We ran r²SCAN on Sn on C's site in 3C-SiC in F-43m (remark: this charge state isn't settled; may be far off, from a poor partition) and found that its Bader charge of the Sn atom (defect charge +3) is -0.25 e and its Bader charge of the Sn atom (defect charge +2) is -0.65 e.
When a neutral Sn atom on Ga's site in bare GaN(0001)-2×2 surface with Ga adatoms (1.05 nm² surface cell) is calculated with r2SCAN+rVV10 (remark: includes a rearrangement of the surface; the polar slab has an unscreened field), the Bader charge of the Sn atom (in an adatom's place) is -0.03 e.